First-principles data

indium at the Σ17 (410)[001] symmetric tilt boundary in face-centered cubic copper, one solute atom per 0.79 nm²
functional: r2SCAN
remark: not checked against measurements
free-surface segregation energy from a substitutional site in bulk Cu (negative if bound) (solute left where the cleavage finds it): -1.23 eV